compound, symmetry, case, functional, result
Al3As2Sb, P3m1, at 4 GPa, r²SCAN, computed band gap 0.8 eV
ScPdAg, P63/mmc, -, WC, D(E) averaged from about 0.2 eV below to about 0.2 eV above EF 0.665 states/eV per atom